Simulation summary

DD-RSH-CAM predicts that F incorporated on the Te sublattice (F_Te) in skippenite (Bi2TeSe2) in R-3m, #166 has a transition level above valence band (+1/-1) of 0.84 eV and a transition level below conduction band (+1/-1) of 0.24 eV.
PBE0 gives Ta incorporated on the Hf sublattice (Ta_Hf) in monoclinic HfO2 in P21/c, #14 a transition level above valence band (+1/0) of 4.95 eV and a transition level above valence band (0/-1) of 5.58 eV.